Simulation summary

Li2AuPS4 (I-4, No. 82) was studied in r2SCAN, where its electron mass m* in the basal (ab) plane equals 0.97 m_e. Within r2SCAN, LiTaSeS (P63mc, No. 186) is found to have an electron mass m* in the basal (ab) plane of 0.62 m_e and an effective electron mass in the c direction of 0.41 m_e.